First-principles data

formula, symmetry, system, method, remark, result
wurtzite AlN, P63mc, "As on N's site, neutral", DFT-HSE06, -, arsenic–aluminum distance for the 3 closest aluminum neighbors 2.21 Å; As–Al bond-stretching force constant (3 nearest Al neighbours) 14.7 eV/Å²; separation between arsenic and its 4th closest neighboring aluminum atom 2.26 Å; bond-stretching force constant k between As and its 4th closest Al atom 11.5 eV/Å²
ligand exchange reaction [CoCl(H2O)5]⁺ + Cl⁻ → [CoCl2(H2O)4] + H2O in water, -, -, r2SCAN-D4/SMD//B3LYP-D4 with no outer waters, the same calculation in ωB97M-V/SMD missed its lab check; the method's mean absolute error on like measurements is 8.8 log units, log10 K_assoc at T = 25 °C 7.0
(2×1)-reconstructed Si(100) carrying one H on every dimer atom, -, "etch step (*Si)SiCl3 + HCl(g) → *SiH + SiCl4(g) (HCl breaking the last Si-Si back bond; once the site has reacted with 2 HCl), 1.18 nm² slab cell", RPBE//r2SCAN+rVV10, r2SCAN+rVV10 missed its lab check on barriers; a lower path may exist; includes a rearrangement after desorption; other bonds change too, "overall energy barrier, desorption included (largest energy rise from any state to any later state) 2.59 eV"
CH3CH2CH3 adsorbed on the Al-terminated (110) surface of γ-TiAl, -, -, r2SCAN+rVV10//rev-vdW-DF2, the same calculation in rev-vdW-DF2 missed its lab check on binding energies; the slab's lower magnetic state isn't used, Gibbs adsorption energy within the harmonic approximation at 200 °C and 10 Pa 0.81 eV; Gibbs adsorption energy within the harmonic approximation at 300 °C and 10 Pa 1.02 eV; Gibbs adsorption energy within the harmonic approximation at 400 °C and 10 Pa 1.23 eV